{"compound": "Sr2CuFeO3S", "space_group": "P4/nmm, tetragonal", "method": "PBEsol+DMFT", "largest lasting moment of a d shell in the paramagnet [μB]": 4.646, "largest instantaneous moment of a d shell [μB]": 4.679}
{"compound": "HfSn2Se6", "space_group": "P-31m", "system": "sheet, 1 layer", "method": "rev-vdW-DF2", "ionization potential [eV]": 6.23}
{"compound": "Pd3CuIn2(110) surface", "space_group": "P4/mmm, tetragonal", "system": "d_slab = 6.9 Å", "method": "HSE12s", "remark": "doubtful", "density of states within about 0.2 eV of the Fermi level [states/eV per atom]": 0.224}
{"compound": "Ca2MgAsSb", "space_group": "Cmc2_1, orthorhombic", "system": "sodium incorporated on the calcium sublattice (9-fold site), 1 out of 12", "method": "PET-OMat-S (machine-learned potential)", "substitution energy [eV]": 1.51}
{"compound": "Zn3Ta2O8", "space_group": "C2/c", "system": "Sb substituting for Zn (site 2 of 2), 1 in 6", "method": "DSH", "calculated gap between filled and empty levels [eV]": 2.427, "net spin moment of the cell [μB]": 1, "largest spin moment on one atom [μB]": 0.159}
{"compound": "Y6FeSb2", "space_group": "P-62m, hexagonal", "system": "silicon incorporated on the antimony sublattice, 1 out of 6", "method": "PBEsol+DMFT", "largest lasting moment of a d shell in the paramagnet [μB]": 0.403, "largest instantaneous moment of a d shell [μB]": 1.910}
{"compound": "zinc gallium oxide spinel", "system": "calcium incorporated on the zinc sublattice, 1 out of 8", "method": "r2SCAN", "lattice constant a [Å]": 8.374, "mean distance from the doped site to its 4 nearest neighbours [Å]": 2.140, "change in volume per atom [%]": 1.665}
{"compound": "MnAgAl2(110) surface", "space_group": "P4/mmm, tetragonal", "system": "d_slab = 7.9 Å", "method": "PBEsol+DMFT", "calculated band gap [eV]": 0.00}
{"compound": "NaNbRhIn", "space_group": "F-43m, cubic", "method": "PBEsol", "shear modulus (Hill average) [GPa]": 55.73, "Young's modulus (Hill average) [GPa]": 146.7, "elastic constant C11 [GPa]": 184.0, "elastic constant C12 [GPa]": 107.4, "elastic constant C44 [GPa]": 71.71, "Poisson's ratio (Hill average)": 0.316}
{"compound": "MgZrNi2", "system": "(110)-oriented film, thickness ~9 Å, In replacing the outermost Mg atoms", "method": "vdW-DF-cx", "work function [eV]": 3.75}
{"compound": "CsCl-type RhZn(110) surface", "system": "d_slab = 14.7 Å", "method": "BLYP", "remark": "doubtful: it includes the strain energy of another functional's geometry", "surface energy [J/m²]": 1.29}
{"compound": "CaMnSb2(100) surface", "space_group": "P4/nmm, tetragonal", "system": "d_slab = 10.7 Å", "method": "r2SCAN", "remark": "not the ground state; doubtful", "work function [eV]": 4.12}
{"compound": "AuSn4(110) surface", "space_group": "I4_1/a, tetragonal", "system": "d_slab = 8.8 Å", "method": "optB86b-vdW", "work function [eV]": 4.18}
{"compound": "ScPd2Ga(11-20) surface", "space_group": "P6_3/mmc, hexagonal", "system": "d_slab = 10.6 Å", "method": "HSE06", "calculated band gap [eV]": 0.00}
{"compound": "perovskite YGaO3", "space_group": "Pnma, orthorhombic", "system": "barium incorporated on the yttrium sublattice, 1 out of 8", "method": "r²SCAN+rVV10", "substitution energy [eV]": 5.48}
{"compound": "dihafnium sulfide", "space_group": "P-3m1, trigonal", "method": "HSE06", "density of states within about 0.4 eV of the Fermi level [states/eV per atom]": 0.225}